## InGa$_3$AlP$_5$ (R3m), (11$\bar{2}$0) face, 7.8 Å thick film
DFT-r2SCAN results
electron affinity: 4.06 eV

## LaYAl$_6$ (P$\bar{6}$m2)
DFT-PBEsol results
bulk modulus: 71 GPa

## zinc-blende SnGe
GFN1-xTB (tight binding) results
bulk modulus: 65 GPa

## YSc$_2$Al$_2$N$_5$ (C2/m)
DFT-PBE results
calculated smallest direct gap: 1.538 eV

## TiSn$_3$S$_4$Te$_4$ (R3m)
HSEsol results
calculated band gap: 0.00 eV

## PbSnBr$_4$, atomically thin sheet
DFT-PBEsol results
electron affinity: 4.27 eV

## willemite-II Si$_3$N$_4$
revTPSS results
electron effective mass: 0.60 electron masses
expt.: Si3N4 (amorphous): electron mass = 0.5 m_e (film, approximate value)

## Al$_5$PAs$_4$ (R3m)
MACE-MPA-0 (machine-learned potential) results
volume: 22.8 Å³ per atom

## CaCdGeP$_2$ (P6$_3$mc), Au$_{Cd}$, substituted fraction x = 1/6
PW91 results
calculated gap between filled and empty levels: 0.000 eV

## SrCa4S5 (R-3m), Br substituting for S (site 2 of 3), 1 in 15
DFT-r2SCAN results
lattice constant a: 4.088 Å
lattice constant c: 50.12 Å
mean distance from the doped site to its 6 nearest neighbours: 3.031 Å
change in volume per atom: 0.537 %

## GaAlO$_3$ (R$\bar{3}$c)
MACE-MPA-0 (machine-learned potential) results
volume: 9.5 Å³ per atom

## HfWN2 (P3), neutral W vacancy (6-fold site), 36-atom cell
DFT-PBE results
mean outward shift of the defect site's first shell of neighbours: 0.091 Å
largest shift of a host atom: 0.106 Å

## CrF$_3$ (R$\bar{3}$c), neutral Cr$_{i}$, 32-atom supercell
DFT-PBEsol results
net spin moment of the cell: 30 μB

## RuO$_2$ (Pa$\bar{3}$)
PW91 results
density of states within about 0.4 eV of the Fermi level: 0.486 states/eV per atom

## fluorite-type NiSi$_2$, (1 1 1) face, 12.4 Å thick film
DFT-r2SCAN results
density of states within about 0.2 eV of the Fermi level: 0.268 states/eV per atom

## CsFeS$_2$ (Imm2), N$_{S}$ (6-fold site), substituted fraction x = 1/16
r2SCAN+rVV10 results
net spin moment of the cell: 1 μB
largest spin moment on one atom: 3.296 μB

## Ta$_2$O$_5$ (Cmmm), neutral V$_{Ta}$, 28-atom cell, O-rich growth conditions
SevenNet-0 (machine-learned potential) results
formation energy: 2.86 eV

## SbVSe$_4$ (P$\bar{6}$m2)
PBE+D3(BJ) results
density of states within about 0.4 eV of the Fermi level: 0.512 states/eV per atom
spin polarisation near the Fermi level: -11.35 %
largest spin moment on one atom: 0.930 μB

## ZrTiSi$_2$ (Pmc2$_1$), neutral V$_{Ti}$, relative to the pure elements, supercell of 32 atoms
DFT-PBEsol results
formation energy: 3.62 eV

## TiMoC (P3m1)
PET-OMAD-S (machine-learned potential) results
elastic constant C44: 43.79 GPa

## Sr$_5$Si$_3$ (I4/mcm), neutral V$_{Si}$ (8-fold site), 32-atom supercell
LAK results
density of states within about 0.4 eV of the Fermi level: 0.395 states/eV per atom

## fcc Au, (1 1 0) face, 8.7 Å thick film
DFT-PBEsol results
density of states within about 0.2 eV of the Fermi level: 0.322 states/eV per atom

## Si$_7$C (P$\bar{1}$), N$_{C}$, substituted fraction x = 1/4
DFT-r2SCAN results
substitution energy: -0.73 eV

## NaLi5P2 (P3m1), (11-20) surface, 4.3 Å film
DFT (LDA) results
ionization energy: 3.03 eV